DFT results

* tetragonal Ba2 Cs1 F1 Ge1 O4 [I4/mcm, #140]: r²SCAN ΔH_f -2.72 eV atom⁻¹
* rhombohedral Bi2 Sr1 Te4 [R-3m, #166]: HSE06+D3 ΔH_f -0.70 eV atom⁻¹
* rhombohedral As4 K6 Mg3 S13 [R3c, #161]: HSE ΔH_f -0.96 eV atom⁻¹
* cubic Cu1 Ga1 Li1 Mg1 [F-43m, #216]: r²SCAN ΔH_f -0.24 eV atom⁻¹
* trigonal Ca8 Li2 O9 [P-3m1, #164]: r²SCAN ΔH_f -3.02 eV atom⁻¹
* La3CuN3 [P4/mmm]: r²SCAN ΔH_f -1.25 eV atom⁻¹
* Cu(BF4)F [P-1]: r2SCAN+U+rVV10 ΔH_f -2.56 eV atom⁻¹
* orthorhombic antimony trioxide [Iba2, #45]: LDA ΔH_f -1.53 eV atom⁻¹; vs measured: Sb2O3 (II, octahedral, Fd-3m): formation enthalpy = -166.6 kcal/mol, or -1.445 eV/atom (298 K)
* Heusler MgNi2Sn: r²SCAN ΔH_f -0.23 eV atom⁻¹
* tetragonal Cd1 O4 Tl1 Zn2 [I-42m, #121]: r²SCAN ΔH_f -1.19 eV atom⁻¹
* tetragonal Ge1 N4 Si1 Zn2 [I-4, #82]: HSE ΔH_f -0.56 eV atom⁻¹
* trigonal Mg9 Na7 Sr8 [P-3m1, #164]: r²SCAN ΔH_f -0.04 eV atom⁻¹